Simulation summary

r2SCANh run on cubic ZnTe finished: ΔHf = -0.62 eV/atom; vs expt.: formation enthalpy = -120 kJ/mol (zincblende (B3), 298 K)
r2SCAN run on BaGa₂Se₄ (Cccm) finished: ΔHf = -1.28 eV/atom
r2SCAN run on Na₃Rh₈B₈ (C222), NSP calculation finished: ΔHf = -0.24 eV/atom
r2SCAN run on PtAl (I4/m) finished: ΔHf = -0.80 eV/atom; vs expt.: PtAl (P213): formation enthalpy = -47.95 kcal/mol, or -1.04 eV/atom (298 K)
PBE run on Y2Ir5B2 (R-3m) finished: ΔHf = -0.74 eV/atom
r2SCAN+rVV10 run on Ca₂SeI₂ (R-3m) finished: ΔHf = -2.03 eV/atom
r2SCAN run on LiNi₂ZnH₆ (R3) finished: ΔHf = -0.07 eV/atom
r2SCAN+rVV10 run on Rb₅Au₃S₄ (C2) finished: ΔHf = -0.92 eV/atom
r2SCAN+rVV10 run on K₂WCl₆ (I4/mmm) finished: ΔHf = -1.69 eV/atom; vs expt.: K2WCl6 (Fm-3m): formation enthalpy = -1380 kJ/mol (single crystal, 298 K)
r2SCAN+rVV10 run on K₂PdCl₄ (I4/mmm) finished: ΔHf = -1.65 eV/atom; vs expt.: K2PdCl4 (P4/mmm): formation enthalpy = -1095 kJ/mol (298.15 K)
PBEsol run on FeBe₃ (Pmmn) finished: ΔHf = -0.21 eV/atom
r2SCAN run on NaBa₄Sb₃O₁₂ (Im-3m) finished: ΔHf = -2.37 eV/atom
r2SCAN run on CaAl₂ (P6/mmm) finished: ΔHf = -0.28 eV/atom; vs expt.: CaAl2 (Fd-3m): formation enthalpy = -100 kJ/mol
r2SCAN run on Rh4SbTe7 (R3) finished: ΔHf = -0.46 eV/atom
r2SCAN run on SrCu3O4 (Pm-3n) finished: ΔHf = -1.28 eV/atom
r2SCAN run on Tl (Im-3m) finished: ΔHf = 0.01 eV/atom
HSE06 run on Na₂AgP (P6₃/mmc) finished: ΔHf = -0.33 eV/atom
r2SCAN+rVV10 run on KIF₄ (I4/mcm) finished: ΔHf = -2.08 eV/atom
r2SCAN run on KLi₂P (Pmmn) finished: ΔHf = -0.66 eV/atom
r2SCAN+rVV10 run on Cs2RbInCl6 (Fm-3m) finished: ΔHf = -2.03 eV/atom
r2SCAN run on Nb₂MnCo₂Ga (R-3m) finished: ΔHf = -0.19 eV/atom
r2SCAN run on MoRe3O8 (P1) finished: ΔHf = -1.70 eV/atom
PBE run on NiRu₃Os₂Ir₂ (Cmmm) finished: ΔHf = 0.08 eV/atom
HSEsol run on WBr₂Cl₄ (P-1) finished: ΔHf = -0.76 eV/atom
PBE run on CsTlBa2I6 (R3) finished: ΔHf = -1.54 eV/atom
r2SCAN run on Sr₂Os₂O₇ (Fd-3m) finished: ΔHf = -1.93 eV/atom
r2SCAN run on Yb₂Pt₃ (R-3m) finished: ΔHf = -0.98 eV/atom
r2SCAN run on GeOsS (Pmn2₁) finished: ΔHf = -0.31 eV/atom
r2SCAN+rVV10 run on Ta₂NiTe₂ (C2/m) finished: ΔHf = -0.28 eV/atom
r2SCAN run on GdOsSi (P4/nmm) finished: ΔHf = -0.70 eV/atom
r2SCAN run on CsCdScTe₃ (Cmcm) finished: ΔHf = -1.18 eV/atom
r2SCAN+U run on MnVSiO₄ (Imma) finished: ΔHf = -2.54 eV/atom